r²SCAN+rVV10 gives WCl5 adsorbed on hydroxylated monoclinic HfO2(-111), with 2.3 terminal OH, 2.3 bridging OH and 2.3 H2O per nm² (coverage 0.76 per nm², intact) (remark: a bond of the surface opens) a shortest Cl(adsorbate)-Hf(surface) bond length of 2.73 angstrom, a shortest W(adsorbate)-O(surface) bond length of 1.76 angstrom, a shortest O-H···Cl hydrogen bond length, from surface H to acceptor Cl of 2.08 angstrom and a largest change in W-Cl bond length on adsorption of 0.277 angstrom.